Computed values

[DFT (r2SCAN)] CoNiAsP [No. 164], 4 + 4 superlattice: density of states within about 0.4 eV of the Fermi energy = 0.541 states/eV per atom
[DFT (PBEsol)] Li₂CuAgF₄ [No. 187], 1 + 1 superlattice: formation energy per atom = -1.90 eV atom⁻¹